DFT results

(110)-oriented KAuS surface (#63); r2SCAN+rVV10; E_surf 0.4 J/m2
Si: the Si(001) surface with 1 B, 1 P and 3 H added, and 1 Si removed, structure 76a6ea; PBEsol; E − E_initial 0.12 eV